| Compound | System | Theory | Remark | Distance from the K atom to its nearest neighbour, N (charge +1) [Å] | Displacement of the K atom from the lattice site (charge +1) [Å] | Distance from the K atom to its nearest neighbour, N (charge 0) [Å] | Displacement of the K atom from the lattice site (charge 0) [Å] | Distance from the K atom to its nearest neighbour, N (charge -1) [Å] | Displacement of the K atom from the lattice site (charge -1) [Å] |
|---|---|---|---|---|---|---|---|---|---|
| hexagonal BN | substitutional K impurity at the B site (KB) | HSE06 | this charge state isn't settled | 2.49 | 1.31 | 2.46 | 1.42 | 2.52 | 1.42 |